DFT results

Task: estimate the PBEsol on rescaled r²SCAN geometries result for the Mn_Mo-C_i pair in cubic molybdenum (Mo) (Im-3m) (108-atom host supercell) (remark: not checked against measurements; the functionals find different magnetic states; the interaction reaches far, so further shells and periodic images may matter).
Answer: binding energy Eb in the most energetically favorable arrangement identified (positive values indicate attraction) 1.028 eV

Q: What does DFT-HSE06 give for Ga_Si–Te_Si in diamond cubic silicon (Fd-3m) (charge 0, spin 1/2, about C3v symmetry, nucleus: Si with 4 Si at 2.35 to 2.36 Å, 5.77 Å from the atom with the most spin, mean of 3 alike) (remark: the cell is far too small for this state; sensitive to the k-mesh)?
A: The atomic spin population (Voronoi partitioning) is 0.004 electrons and the atomic s spin population ρs (PAW sphere) is 0.002 electrons.